r²SCAN run on Be2GeO4 in R-3 finished: computed smallest direct band-gap energy Eg,dir = 4.96 eV
r²SCAN run on GdTiGe in I4/mmm finished: ωp = 2.52 eV, root mean square (RMS) electron velocity on the Fermi surface = 3.99 ×10⁵ m/s, bulk resistivity × electron mean free path = 32.9 ×10⁻¹⁶ Ω m², lowest free-carrier plasma energy = 1.71 eV, ωp,max = 2.84 eV, figure of merit ρλ along the optimal transport axis = 25.9 ×10⁻¹⁶ Ω m²
r²SCAN run on Ca₂PdSn in Amm2 finished: first-neighbor distance r(Pd–Sn) = 2.64 Å, first-neighbor distance r(Ca–Pd) = 3.02 Å, first-neighbor distance r(Ca–Sn) = 3.20 Å
r²SCAN run on K3Ba2TcO6 in C2/m finished: DOS effective mass md* of the conduction band = 6.5 m₀, 300 K effective density of conduction-band states NC = 4.2e+20 cm⁻³, energy distance to the next-lowest conduction band with the same spin orientation = 0.77 eV, effective hole mass = 5.9 m₀, hole density-of-states effective mass = 5.7 m₀, NV (300 K) = 3.4e+20 cm⁻³
r²SCAN run on ZnGa4Al4 in I4/mmm finished: bulk modulus B = 74 GPa
r²SCAN run on Ca2Pd4GaAl3 in P-4m2 finished: N(EF) = 0.43 per eV per atom
r2SCAN+rVV10 run on PrPdSb₂ in P4/nmm finished: interband imaginary permittivity ε″ at 0.5 eV = 94, interband imaginary permittivity ε″ at 0.75 eV = 47, interband imaginary permittivity ε″ at 1 eV = 35, interband imaginary permittivity ε″ at 1.25 eV = 25, interband imaginary permittivity ε″ at 1.5 eV = 15, interband imaginary permittivity ε″ at 2 eV = 10
r²SCAN run on MgW₂Rh₉ in P4/mmm finished: avg. Bader charge (Mg) = 1.61 e, avg. Bader charge (W) = 1.15 e, avg. Bader charge (Rh) = -0.43 e